DFT results

Zn6Mn [R-3m, No. 166]
functional: DFT (r2SCAN)
G-modulus: 41.3 GPa
elastic modulus: 107 GPa
negative ratio of transverse to axial strain: 0.29
crystal density: 7.14 g/cm^3
B: 86.1 GPa
universal elastic anisotropy index: 1.3

HfAsTe [Immm, No. 71]
functional: DFT (r2SCAN)
closest As–As contact distance: 2.62 Å
Hf–As nearest-neighbor distance: 2.82 Å
Hf–Te nearest-neighbor distance: 2.95 Å

Pt4NiV3 [Pmmm, No. 47]
functional: DFT (r2SCAN)
bulk modulus B: 217 GPa

VPaLiO5 [C2/c, No. 15]
functional: DFT (r2SCAN)
distance to the convex hull: 118 meV/atom
cohesive energy: 6.39 eV per atom
crystal density: 5.07 g/cm^3
SOC-corrected formation energy: -3.052 eV per atom

Zn2TlRb2F7 [I4/mmm, No. 139]
functional: DFT (r2SCAN)
Vzz at the Zn nucleus: -1.65 ×10²¹ V/m²
η of the EFG at Zn: 0.00
magnitude of CQ(Zn): 4.87 MHz
highest NQR transition frequency for Zn: 1.46 MHz

PtZrMg [Pnma, No. 62]
functional: DFT (r2SCAN)
plasma energy ħω_p: 3.11 eV
Fermi-surface rms average of vF: 3.35 ×10⁵ m/s
resistivity–mean free path product (ρλ): 19.0 ×10⁻¹⁶ Ω m²
lowest Drude plasma frequency: 2.99 eV
maximum plasma frequency: 3.31 eV
ρλ product along the best axis: 16.8 ×10⁻¹⁶ Ω m²

Al2CaSrSi2N6 [P1, No. 1]
functional: DFT (r2SCAN)
slope of Eg versus pressure: 2.0 meV/GPa
calculated band-gap deformation potential dE_g/d ln V: -0.35 eV
calculated rate of change of the minimum vertical gap with the natural logarithm of volume: -0.35 eV
B: 175 GPa

Cu3Se2O6Cl2 [C2/m, No. 12]
functional: r2SCAN+rVV10
electron effective mass along b: 0.63 m0
electron effective mass along [101]: 6.6 m0
effective mass of electrons at an angle of 12° to [10−1]: 13 m0

C13H18N2O3 [P21, No. 4]
functional: r2SCAN+rVV10
electron occupation of the 2p subshell per carbon atom: 2.7
mean energy of the filled carbon 2p states measured from the valence band edge: -5.86 eV
electron occupation of the 1s subshell per hydrogen atom: 0.7
mean energy of the filled hydrogen 1s states measured from the valence band edge: -5.98 eV
electron occupation of the 2p subshell per oxygen atom: 4.2
mean energy of the filled oxygen 2p states measured from the valence band edge: -4.90 eV

MnPd4Pt [Cmmm]
functional: DFT (r2SCAN)
imaginary part of the interband dielectric function at 0.5 eV: 77
imaginary part of the interband dielectric function at 0.75 eV: 57
imaginary part of the interband dielectric function at 1 eV: 47
imaginary part of the interband dielectric function at 1.25 eV: 37
imaginary part of the interband dielectric function at 1.5 eV: 33
imaginary part of the interband dielectric function at 2 eV: 20

Mg3La [P63/mmc, No. 194]
functional: DFT (r2SCAN)
formation energy: -0.1 eV per atom
measured: Mg3La (DO3, Fm-3m): formation enthalpy = -51.7 kJ/mol, or -0.134 eV/atom

Zn2Pd4Zr3 [C2/m, No. 12]
functional: DFT (r2SCAN)
remark: elastically unstable
crystal density: 8.82 g/cm^3